Computed values

* K7US6 (R3): HSE06 calculated band gap 2.60 eV
* HfMoSn4 (I4/mcm): r2SCAN colour CIELAB (L*) 79, colour CIELAB (a*) 1, colour CIELAB (b*) 0.00, colour CIELAB (C*) 1
* CoGaSn (I4/mmm): r2SCAN elastic constant (C11) 180 GPa, elastic constant (C12) 38.5 GPa, elastic constant (C13) 81.8 GPa, elastic constant (C33) 228 GPa, elastic constant (C44) 68.6 GPa, elastic constant (C66) 34.8 GPa
* CaY2Pd9 (P4/mmm): r2SCAN interband ε2 (3 eV) 19, interband ε2 (5 eV) 9.5
* Sr2PdPtGa4 (Amm2): r2SCAN absorption of a small sphere in water (400 to 700 nm) 26 μm²/μm³, absorption of a small sphere in water (700 to 1350 nm) 5.5 μm²/μm³
* C15H10BrHgI2N3O (P21/m): r²SCAN+rVV10 electrons per atom (filled shells, Br 4p) 5.0, band centre from the valence band top (filled shells, Br 4p) -2.77 eV
* Sr3GeN3 (R-3): r2SCAN bulk over shear modulus 1.65, longitudinal sound speed 5.16 km/s, transverse sound speed 2.99 km/s, mean sound speed 3.32 km/s, Debye temperature 371 K, minimum lattice thermal conductivity 0.87 W/(m K)
* MgPtP (Pmc21): r2SCAN interband ε2 (0.5 eV) 8.9, interband ε2 (0.75 eV) 3.7, interband ε2 (1 eV) 3.5, interband ε2 (1.25 eV) 4.3, interband ε2 (1.5 eV) 6.6, interband ε2 (2 eV) 19
* Ba2Cd(HPO4)2(H2PO4)2 (P21/c): r2SCAN bulk over shear modulus 2.38, longitudinal sound speed 4.95 km/s, transverse sound speed 2.57 km/s, mean sound speed 2.87 km/s, Debye temperature 378 K, minimum lattice thermal conductivity 1.1 W/(m K)
* La4CoPd3 (Pmm2): r2SCAN formation energy -0.60 eV/atom
* Nd2Ni5B4 (C2/m): r2SCAN mean Bader charge (Nd) 1.56 e, mean Bader charge (Ni) -0.23 e, mean Bader charge (B) -0.50 e
* Ag2BiMnS4 (Pmn21): r2SCAN magnetisation 0.24 T, spin polarisation at Fermi level 100 %